DFT results

At the PBE0-D3(BJ)//ωB97X-D3(BJ) level, the gas-phase ion-pair formation e⁻ + Ru(allyl)(CO) → Ru(CO)⁺ + allyl⁻ + e⁻ (remark: not checked against measurements) shows a reaction threshold energy from thermochemistry at 0 K of 10.00 eV.

According to PBE0-D3(BJ)//ωB97X-D3(BJ), the gas-phase dissociative ionization e⁻ + InEt3 → InEt2 + C2H5⁺ + 2 e⁻ (remark: not checked against measurements) has a reaction threshold energy from thermochemistry at 0 K of 10.47 eV.

According to CCSD(T)//ωB97X-D3(BJ), the gas-phase EI fragmentation GaOI + e⁻ → [GaI]⁺ + O + 2e⁻ (remark: not checked against measurements) has a reaction threshold energy from thermochemistry at 0 K of 12.43 eV.

According to ωB97M-V//ωB97X-D3(BJ), the gas-phase dissociative ionization e⁻ + Ir(NH2)3 → Ir(NH2)2⁺ + NH2 + 2 e⁻ (remark: not checked against measurements; a ground state's spin is unsure) has a reaction threshold energy from thermochemistry at 0 K of 11.35 eV.

According to ωB97M-V//ωB97X-D3(BJ), the gas-phase dissociative ionization e⁻ + Rh(acac)(C2H4) → Rh(C2H4)⁺ + acac + 2 e⁻ (acac: acetylacetonato) (remark: not checked against measurements) has a reaction threshold energy from thermochemistry at 0 K of 10.39 eV.

At the B2GP-PLYP-D3(BJ)//ωB97X-D3(BJ) level, the RuBr⁻ + O dissociation channel of electron attachment to an isolated RuOBr molecule (remark: not checked against measurements; a ground state's spin is unsure) shows a reaction threshold energy from thermochemistry at 0 K of 3.41 eV.

According to ωB97M-V//ωB97X-D3(BJ), the IrClBr + Br⁺ + 2e⁻ channel in the electron ionization of gas-phase IrClBr2 (remark: not checked against measurements) has a reaction threshold energy from thermochemistry at 0 K of 13.52 eV.

According to r2SCAN-D4//ωB97X-D3(BJ), the gas-phase dissociative electron attachment e⁻ + C4F10 → n-C3F7⁻ + CF3 (parent molecule: decafluorobutane) (remark: not checked against measurements) has a reaction threshold energy from thermochemistry at 0 K of 1.78 eV.